When Cd2HgS3 (space group P63mc) is calculated with DFT (r2SCAN), the heat of formation is -0.6 eV atom⁻¹.